{"formula": "Y₃BiO₆", "sg": "R3̄", "xc": "r2SCAN+rVV10", "rigidity modulus [GPa]": 56, "E-modulus [GPa]": 148}
{"formula": "CuRu₂S₂Cl", "sg": "I4/mmm", "xc": "r²SCAN", "rigidity modulus [GPa]": 39, "E-modulus [GPa]": 105}
{"formula": "SrCaInTaO₆", "sg": "Pc", "xc": "r²SCAN", "rigidity modulus [GPa]": 81, "E-modulus [GPa]": 209}
{"formula": "Sc₄TaC₄", "sg": "C2/m", "xc": "GGA-PBEsol", "rigidity modulus [GPa]": 111, "E-modulus [GPa]": 270}
{"formula": "Tl₂ZnSiS₄", "sg": "I4̄", "xc": "r2SCAN+rVV10", "rigidity modulus [GPa]": 8, "E-modulus [GPa]": 23}
{"formula": "TlCrO₄Cl", "sg": "P4/n", "xc": "r2SCAN+U", "rigidity modulus [GPa]": 10, "E-modulus [GPa]": 27}
{"formula": "SrSc₃₄O₆N₂₉", "sg": "I4/m", "xc": "r²SCAN", "rigidity modulus [GPa]": 154, "E-modulus [GPa]": 369}
{"formula": "Mg₂HfZr₄TiN₈", "sg": "C2/m", "xc": "r²SCAN", "rigidity modulus [GPa]": 180, "E-modulus [GPa]": 434}
{"formula": "WSi₂N₄", "sg": "R3m", "xc": "r2SCAN+rVV10", "rigidity modulus [GPa]": 90, "E-modulus [GPa]": 221}
{"formula": "CuRe₂O₈", "sg": "P1̄", "xc": "r2SCAN+U+rVV10", "rigidity modulus [GPa]": 16, "E-modulus [GPa]": 39}
{"formula": "Ag2BeSiSe4", "sg": "I-4", "xc": "r2SCAN+rVV10", "rigidity modulus [GPa]": 15, "E-modulus [GPa]": 42}
{"formula": "TiMn₂Co₄Sb₃", "sg": "P3m1", "xc": "r²SCAN", "rigidity modulus [GPa]": 81, "E-modulus [GPa]": 205}